DFT results

At the SCAN level, ZnSnP2 [P-4m2, No. 115] (under biaxial strain of +0.8% in the (001) plane) shows a calculated min. direct gap of 0.820 eV. Experimentally, unstrained ZnSnP2 (chalcopyrite, I-42d) has a band gap of 1.45 eV.

According to DFT (r2SCAN), Pb7Ge4Si [P3m1] (on the lattice of Sn7Ge4Si) has an average distance from each atom to its closest neighbor of 2.657 Å and an avg. NN distance at the Pb site (4 neighbors) of 2.745 Å.

According to SCAN, LaY2TiO [P4/mmm, No. 123] has an E_f of -1.2 eV per atom.

At the DFT (PBEsol) level, Ta6Cr2MoCo3 [Immm, No. 71] shows a lowest ω_opt(Γ) (< 0 if imaginary) of 95.45 cm-1.